Q: What does HSE (33% exact exchange) give for magnesium-doped c-GaN with a doping level of 10^15.2 cm⁻³, grown in 10^0 bar of hydrogen at 800 °C (anion share 1) and post-annealed at 800 °C (remark: hydrogen from H2 or its compound with the anion, whichever gives it the lower chemical potential)?
A: The acceptor level is 0.351 eV.

Q: What does VASP (PBEsol) give for Cu$_2$O containing 10^19.85 N atoms/cm³, grown at 835 °C and anion richness 1 (0 = anion-poor, 1 = anion-rich)?
A: The acceptor level is 0.145 eV.

Q: What does VASP (PBEsol) give for GeO$_2$ grown in a hydrogen ambient (10^0 bar, 1300 °C, anion share 1) with Al at a doping level of 10^16.3 cm⁻³ and given a post-growth anneal at 1300 °C (remark: hydrogen from H2 or its compound with the anion, whichever gives it the lower chemical potential)?
A: The acceptor level is 0.112 eV.

Q: What does VASP (PBEsol with hybrid band edges) give for ZnO doped to 10^20.3 cm⁻³ with lithium and grown at 1300 °C in 10^0 bar of hydrogen with the anion chemical potential a fraction 0.95 of the way from the anion-poor to the anion-rich limit (remark: hydrogen from H2 or its compound with the anion, whichever gives it the lower chemical potential)?
A: The acceptor level is 0.400 eV.